DFT (r2SCAN) run on HfOsSi [P-62m, no. 189], Os-189 Moessbauer spectrometry finished: isomer shift against a source of ¹⁸⁹Ir (Os) = -0.07 mm/s, quadrupole coupling (Os) = 11.69 mm/s, field gradient Vzz (Os) = 16.4 ×10²¹ V/m², field gradient's asymmetry (Os) = 0.34
DFT (r2SCAN) run on PuOsB4 [Cmmm, no. 65], Os-189 Moessbauer spectrometry finished: isomer shift against a source of ¹⁸⁹Ir (Os) = -0.05 mm/s, quadrupole coupling (Os) = -4.35 mm/s, field gradient Vzz (Os) = -6.11 ×10²¹ V/m², field gradient's asymmetry (Os) = 0.85
DFT (r2SCAN) run on Ca2Os2Ge2C [C2/m, no. 12], Os-189 Moessbauer spectrometry finished: isomer shift against a source of ¹⁸⁹Ir (Os) = -0.32 mm/s, quadrupole coupling (Os) = -4.04 mm/s, field gradient Vzz (Os) = -5.68 ×10²¹ V/m², field gradient's asymmetry (Os) = 0.20